Computed values

Q: What does r2SCAN meta-GGA give for a neutral Sr vacancy in SrPbCdO2Cl2 (space group Cm) (28-atom cell)?
A: The net spin moment of the cell is 2 μB and the largest spin moment on one atom is 0.367 μB.

Q: What does TM give for MgZn2Al2 (space group I4/mmm)?
A: The calculated band gap is 0.00 eV.

Task: estimate the r2SCAN meta-GGA result for a neutral vacant aluminum site (Va_Al) (14-fold site) in Al₈Ni₄Ca (space group C2/m) (26 atoms per supercell, pure elements as reference).
Answer: formation energy 1.95 eV

Task: estimate the DFT (PBEsol) result for Cu₃Se₂Cl₂ (space group I2₁3).
Answer: calculated band gap 0.00 eV

Task: estimate the r2SCAN meta-GGA result for a neutral vacant sulfur site (Va_S) (site 2 of 3) in Ag₃GeS₄ (space group Pmn2₁) (simulation box of 32 atoms).
Answer: density of states within about 0.4 eV of the Fermi level 0.493 states/eV per atom

Q: What does SOGGA give for the (100) surface of Sr2Ag2Ga (space group C2/c) (10.0 Å film) (remark: doubtful: it includes the strain energy of another functional's geometry)?
A: The surface energy is 0.66 J/m².

Q: What does DFT-LDA give for nickel replacing platinum (Ni_Pt) in PtScRa₂O₆ (space group Fm3̄m) (1 out of 4)?
A: The density of states within about 0.4 eV of the Fermi level is 0.621 states/eV per atom, the net spin moment of the cell is 0.005 μB and the largest spin moment on one atom is 0.001 μB.

Q: What does HSE06 hybrid DFT give for a neutral vacant indium site (Va_In) in InIr₂Sc₄ (space group R3̄m) (simulation box of 49 atoms)?
A: The density of states within about 0.4 eV of the Fermi level is 0.502 states/eV per atom.